First-principles data

At the r²SCAN+rVV10 level, Ta5WCo4 (space group P4/mmm) (at 3 gigapascals) shows a cell volume per atom of 14.3 A^3/atom.